* N-segregated Cu(001)/TiN(001) coincidence interface, interfacial solute density of one atom per 0.83 nm², 13:9 surface cells in coincidence at 33.7°, TiN side strained by 1.5% and 1.5%: RPBE (remark: the same calculation in r2SCAN missed its lab check; an idealized interface, with no sites tried inside the TiN) Rice-Wang change in the work of separation per solute atom (negative if embrittling) (solute on the Cu fracture surface) -0.43 eV
* Ar-doped Σ9 (221)[1-10] symmetric tilt grain boundary in bcc Mo, areal solute density 1/0.89 nm⁻²: DFT-r2SCAN (remark: only its sign was checked against measurements) Rice-Wang change in the work of separation per solute atom (negative if embrittling) (solute left where the cleavage finds it) -4.42 eV, change in the work of separation per area (solute left where the cleavage finds it) -0.79 J/m²
* fcc Cu symmetric tilt Σ5 (310)/[001] GB with As solute, areal solute density 1/0.81 nm⁻²: RPBE (remark: only its sign in r2SCAN was checked against measurements) Rice-Wang change in the work of separation per solute atom (negative if embrittling) (solute at its most stable site on either fracture surface) -0.96 eV
* Ru on Al sites at the coincidence-matched interface of bilayer graphene with NiAl(110), one solute atom per 1.04 nm², matched at 9:20 surface cells, rotated by 30°, graphene strained by 0.8% and -1.2%: r2SCAN+rVV10 (remark: the same calculation in r2SCAN missed its lab check; an idealized interface, with no sites tried inside the graphene) Rice-Wang change in the work of separation per solute atom (negative if embrittling) (solute on the NiAl fracture surface) 0.01 eV, change in the work of separation per area (solute on the NiAl fracture surface) 0.00 J/m²
* molybdenum segregated at the Ru(0001)∥TiN(001) coincidence interface, interfacial solute density of one atom per 1.01 nm², 16:11 surface cells in coincidence at 4.3°, TiN side strained by 3.1% and -0.2%: RPBE (remark: the same calculation in r2SCAN missed its lab check; an idealized interface, with no sites tried inside the TiN) Rice-Wang change in the work of separation per solute atom (negative if embrittling) (solute on the Ru fracture surface) -0.09 eV
* Mn replacing Si at the Σ5 (310) symmetric tilt boundary about [001] in fluorite-structured NiSi2, areal solute density 1/0.92 nm⁻²: DFT-PBEsol (remark: not checked against measurements; may depend strongly on the coverage; the fracture surfaces are metastable; the cut leaves faces that lie above the crystal's plain ones) Rice-Wang change in the work of separation per solute atom (negative if embrittling) (solute left where the cleavage finds it) 0.37 eV
* H interstitial at the Si-terminated NiSi2(111)–N-terminated TiN(111) coincidence interphase boundary, interfacial solute density of one atom per 0.88 nm², 7:12 surface cells in coincidence at 10.9°, TiN side strained by -2.8% and -2.8%: DFT-r2SCAN (remark: this method missed its lab check; an idealized interface, with no sites tried inside the TiN; the conductor would break within itself first; the fracture surfaces are metastable) Rice-Wang change in the work of separation per solute atom (negative if embrittling) (solute on the TiN fracture surface) -1.45 eV, change in the work of separation per area (solute on the TiN fracture surface) -0.26 J/m²
* interfacial B in the Cu(111)/N-TaN(0001) coincidence interface (N-terminated TaN, WC structure type), interfacial solute density of one atom per 0.66 nm², 4:3 surface cells in coincidence at 30°, TaN side strained by -0.6% and -0.6%: DFT-PBEsol (remark: the same calculation in r2SCAN missed its lab check; an idealized interface, with no sites tried inside the TaN; the fracture surfaces are metastable) Rice-Wang change in the work of separation per solute atom (negative if embrittling) (solute on the TaN fracture surface) -1.43 eV
* Cu at the Σ3 (112)[1-10] symmetric tilt grain boundary in bcc W, one solute atom per 0.74 nm²: DFT-PBEsol (remark: only its sign in r2SCAN was checked against measurements) Rice-Wang change in the work of separation per solute atom (negative if embrittling) (solute at its most stable site on either fracture surface) -1.23 eV
* Ta→Al substitution (Ta in place of Al) at the Σ3 (111)[1-10] symmetric tilt GB in CsCl-structure IrAl, areal solute density 1/0.62 nm⁻²: RPBE (remark: not checked against measurements; the fracture surfaces are metastable) Rice-Wang change in the work of separation per solute atom (negative if embrittling) (solute left where the cleavage finds it) 1.33 eV
* Na at the coincidence interface of Cu(111) with bcc Ta(110), one solute atom per 0.78 nm², matched at 14:10 surface cells, rotated by 10.2°, Ta strained by 3.1% and -2.7%: DFT-r2SCAN (remark: this method missed its lab check; an idealized interface, with no sites tried inside the Ta; the conductor would break within itself first) Rice-Wang change in the work of separation per solute atom (negative if embrittling) (solute on the Ta fracture surface) -2.47 eV, change in the work of separation per area (solute on the Ta fracture surface) -0.51 J/m²
* Ge at the coincidence interface of Ru(0001) with Si-terminated 3C-SiC(111), one solute atom per 0.76 nm², matched at 4:3 surface cells, rotated by 30°, SiC strained by 1.4% and 1.4%: DFT-r2SCAN (remark: this method missed its lab check; an idealized interface, with no sites tried inside the SiC; includes a transfer of charge that parted faces wouldn't have) Rice-Wang change in the work of separation per solute atom (negative if embrittling) (solute on the SiC fracture surface) -0.75 eV, change in the work of separation per area (solute on the SiC fracture surface) -0.16 J/m²